Within DD-PBE0, monoclinic HfO2 (101) twin boundary, Si on Hf site (charge number 0, interfacial solute concentration of one atom per 0.82 nm^2) (remark: not checked against measurements) is found to have a segregation energy from a substitutional site in bulk HfO2 (negative if bound) (most stable site) of -1.16 eV.